DFT results

| Compound | Symmetry | Case | Theory | Remark | Result |
|---|---|---|---|---|---|
| N3 Nb1 Ta2 | P-62m, #189 | -0.5% biaxial strain in the (0001) plane | GGA-PBE | - | near-Fermi-level density of states (DOS, window half-width ≈ 0.4 eV) 0.075 states/eV per atom; strain energy Es 1.491 meV atom⁻¹; half-trace of the in-plane stress tensor (compression negative) -3.921 GPa |
| Ni1 O6 Os1 Sr2 | I4/m, #87 | - | PBE+U | - | formation energy -2.24 eV atom⁻¹ |
| C2 Si1 Ti1 | Pmm2, #25 | - | GGA-PBEsol | - | near-Fermi-level density of states (DOS, window half-width ≈ 0.2 eV) 0.392 states/eV per atom; average Fermi velocity 4.738 10⁵ m/s |
| Ge3 Si2 Sn1 | P3m1, #156 | +0.5% biaxial strain in the (0001) plane | PET-OMAD-S (machine-learned potential) | - | average volume per atom 23.7 A^3/atom |
| VSiCSn | - | sheet | GGA-PBE | not the ground state | near-Fermi-level density of states (DOS, window half-width ≈ 0.2 eV) 0.786 states/eV per atom; spin polarisation in the vicinity of the Fermi level 13.66 %; largest on-site spin moment 1.945 μ_B |
| WReS3Te | P3m1 | - | PBE+D3(BJ) | - | magnetic moment 0.04 μB per atom |
| tin(II) selenide | - | freestanding sheet | GGA-PBEsol | - | ionization energy 4.19 eV |
| O6 Pb2 Sn1 Zr1 | I4mm, #107 | - | DFT-LDA | - | average volume per atom 13.7 A^3/atom |
| As1 Ni3 O8 V1 | C2/m, #12 | - | r²SCAN | - | largest on-site spin moment 1.680 μ_B |
| C1 Mo1 Nb1 Si1 | Pmn21, #31 | - | r²SCAN | - | average volume per atom 13.2 A^3/atom |
| Mo2 Nb1 S8 W1 | Imm2, #44 | - | GFN1-xTB (tight binding) | doubtful: it relaxed to a cell whose proportions differ from the given one's by over 8% | near-Fermi-level density of states (DOS, window half-width ≈ 0.4 eV) 0.293 states/eV per atom |
| N2 Nb1 Ta1 | P3m1, #156 | - | GGA-PBEsol | - | near-Fermi-level density of states (DOS, window half-width ≈ 0.4 eV) 0.307 states/eV per atom |